{"compound": "SiICH2CHCH2 on Si-terminated CoSi2(111)", "method": "rev-vdW-DF2", "d_Si–I of the adsorbed species [angstrom]": 2.51}
{"compound": "SiICH2CHCH2* on Si-terminated IrSi(011) (setting with b < a < c)", "method": "rev-vdW-DF2", "d_Si–I of the adsorbed species [angstrom]": 2.64}